## O-vacancy defect near the interface between Si4O5N2 and Si(001), 0.3 Å into the amorphous Si4O5N2 from interface 1, total charge 0, reaction: Si-Si + HF → Si-F + H-Si
HISS results
remark: one path at one site in one model; the reactants have a lower arrangement; not checked against measurements
ΔE_IS vs. neutral site + HF(g): 0.96 eV